Task: estimate the r2SCAN+rVV10 result for the (0 4 1) surface of Ba2Pt3 (space group No. 64).
Answer: surface formation energy 0.99 J/m2

Task: estimate the r2SCAN+U+rVV10 result for the (1 1 0) surface of CuAl2O4 (space group No. 141).
Answer: surface formation energy 1.67 J/m2

Task: estimate the r2SCAN+rVV10 result for the (211) surface of Ba40RuBi16O15 (space group I4mm).
Answer: surface formation energy 0.53 J/m2

Q: What does r2SCAN+rVV10 give for the (0 4 1) surface of LiMg2CdAlS5 (space group No. 5)?
A: The surface formation energy is 0.78 J/m2.

Task: estimate the r²SCAN result for the (001) surface of Ir8Pd3Hg4Ga3Al6 (space group Pmm2).
Answer: surface formation energy 0.38 J/m2

Task: estimate the r²SCAN result for the (21-30) surface of Ni3Sn (space group P63/mmc) (no spin).
Answer: surface formation energy 1.68 J/m2

Q: What does r2SCAN+rVV10 give for the (331) surface of K7Sc8SbSe18 (space group C2/m)?
A: The surface formation energy is 0.43 J/m2.

Q: What does GGA-PBEsol give for the (001) surface of Ir3PtP2 (space group I41md)?
A: The surface formation energy is 1.89 J/m2.

Q: What does r²SCAN give for the (310) surface of NaTaPd6 (space group P4/mmm)?
A: The surface formation energy is 1.53 J/m2.

Q: What does r²SCAN give for the (1 1 0) surface of NiCuBe2 (space group No. 225) (no spin)?
A: The surface formation energy is 2.11 J/m2.

Task: estimate the r2SCAN+rVV10 result for the (1 1 0) surface of Cd2ZnBeS4 (space group No. 82).
Answer: surface formation energy 0.66 J/m2

Q: What does r²SCAN give for the (1 1 -1) surface of Eu4WO7 (space group No. 4)?
A: The surface formation energy is 0.87 J/m2.

Task: estimate the r²SCAN result for the (10-17) surface of CaLaO2 (space group R-3m).
Answer: surface formation energy 0.81 J/m2

Task: estimate the r²SCAN result for the (1 1 0) surface of Zn3Al6SiP4Se8 (space group No. 82) (remark: may be polar).
Answer: surface formation energy 0.71 J/m2

Task: estimate the r²SCAN result for the (0 2 1) surface of Zr2Fe2GeSi (space group No. 26).
Answer: surface formation energy 2.24 J/m2

Task: estimate the r2SCAN+rVV10 result for the (210) surface of pyrite-type CdS2 (space group Pa-3).
Answer: surface formation energy 0.63 J/m2

Q: What does r²SCAN give for the (0 1 0) surface of Ti2B3 (space group No. 63)?
A: The surface formation energy is 2.47 J/m2.

Task: estimate the r²SCAN result for the (1 1 0) surface of LiMg11Zn4Te16 (space group No. 121).
Answer: surface formation energy 0.34 J/m2

Q: What does r2SCAN+rVV10 give for the (2 1 1) surface of Li2Ag8Pb5Mg5S20 (space group No. 82) (remark: may be polar)?
A: The surface formation energy is 0.56 J/m2.

Task: estimate the r²SCAN result for the (311) surface of fluorite-type MgF2 (space group Fm-3m) (remark: perhaps lowered by a distortion).
Answer: surface formation energy 0.64 J/m2

Q: What does r2SCAN+rVV10 give for the (21-34) surface of Sn2TeSe (space group No. 160)?
A: The surface formation energy is 0.38 J/m2.

Q: What does rev-vdW-DF2 give for the (0 0 1) surface of BiSc4Se3 (space group No. 129)?
A: The surface formation energy is 0.38 J/m2.

Task: estimate the r²SCAN result for the (1 0 0) surface of BAs (space group No. 136).
Answer: surface formation energy 0.95 J/m2

Task: estimate the r²SCAN result for the (0 0 1) surface of Ag3Hg2Zn2 (space group No. 139).
Answer: surface formation energy 0.49 J/m2

Q: What does r²SCAN give for the (1 0 2) surface of CdBe3Te4 (space group No. 121)?
A: The surface formation energy is 0.34 J/m2.

Q: What does r2SCAN+rVV10 give for the (0 1 0) surface of MgAlAsTe (space group No. 29)?
A: The surface formation energy is 0.44 J/m2.

Task: estimate the r²SCAN result for the (1 0 1) surface of tetragonal Zn3P2 (another cut).
Answer: surface formation energy 0.48 J/m2

Q: What does r²SCAN give for the (10-11) surface of Ti2TcFe (space group No. 166)?
A: The surface formation energy is 2.65 J/m2.

Q: What does GGA-PBEsol give for the (02-21) surface of Li24CuZn7P4 (space group No. 156)?
A: The surface formation energy is 0.73 J/m2.

Q: What does r²SCAN give for the (10-13) surface of hexagonal NbSi2?
A: The surface formation energy is 2.35 J/m2.

Task: estimate the r²SCAN result for the (1 1 2) surface of Cu6NbO8 (space group No. 97).
Answer: surface formation energy 0.47 J/m2

Q: What does r²SCAN give for the (10-13) surface of BaSr2Mg2Cu2P4 (space group P-3m1)?
A: The surface formation energy is 0.69 J/m2.